Computed values

With PBEsol on HSE06 geometries, we obtain for a substitutional Ge impurity complexed with a substitutional Zn impurity in diamond cubic Si (charge -1, spin 1/2, about Cs symmetry, nucleus: Si with 4 Si at 2.35 to 2.36 Å, 3.81 Å from the atom with the most spin) (remark: sensitive to the k-mesh; the isotropic part lacks core polarization) an isotropic HFCC of ²⁹Si of -12.6 MHz and a ²⁹Si dipolar hyperfine coupling T (A∥ = a_iso + 2T) of -3.94 MHz. Calculations on a Cr substitutional on Si in beta-Si3N4 (charge -2, spin 2, about Cs symmetry, nucleus: Si with 4 N at 1.66 to 1.75 Å, 3.01 Å from the atom with the most spin, mean of 2 alike) with PBEsol on HSE06 geometries (remark: the isotropic part lacks core polarization) yield an isotropic HFCC of ²⁹Si of -9.09 MHz and a ²⁹Si dipolar hyperfine coupling T (A∥ = a_iso + 2T) of -0.54 MHz. Calculations on Cl on C's site next to interstitial H in 4H-SiC in P63mc (4H polytype, charge -1, spin 1/2, on the hexagonal site of C, about C1 symmetry, nucleus: Si with 3 C at 1.83 to 1.84 Å, 1 Cl at 2.47 Å and 2 Si at 2.64 Å, with the most spin) with r2SCAN on HSE06 geometries (remark: the isotropic part lacks core polarization) yield an isotropic HFCC of ²⁹Si of -117 MHz and a ²⁹Si dipolar hyperfine coupling T (A∥ = a_iso + 2T) of -42.0 MHz. With r2SCAN on HSE06 geometries, we obtain for an O-on-N antisite defect complexed with a Si vacancy in orthorhombic Si2N2O in Cmc21 (charge 0, spin 1/2, about C1 symmetry, nucleus: Si with 1 O at 1.61 Å and 3 N at 1.69 to 1.79 Å, 2.51 Å from the atom with the most spin) (remark: the isotropic part lacks core polarization) an isotropic HFCC of ²⁹Si of -13.1 MHz and a ²⁹Si dipolar hyperfine coupling T (A∥ = a_iso + 2T) of -1.79 MHz.